DFT results

K$_{3}$Li$_{5}$S$_{4}$ [P$\bar{4}$3m] by GGA-PBEsol (remark: doubtful: the cell and its end members may not have kept one structure) => enthalpy of mixing ΔH$_{mix}$ from the Fm$\bar{3}$m end members Li$_{2}$S and K$_{2}$S 219.5 meV/atom